Calculated properties

When the band of the bend of OH bonded to Si (mixed with the Si-O stretch of OH bonded to Si; motion of the slab's own bonds; one mode per cell) at the reacting site before the step O-H* + Hf(OEt)4 → O-Hf(OEt)3* + EtOH on α-cristobalite SiO2(101) with 4.9 single silanols per nm² (1.6 nm² cell) is calculated with PBEsol (remark: not checked against measurements; rough, from few k-points), the infrared band strength per cell, summed over the two in-plane axes is 110 km/mol.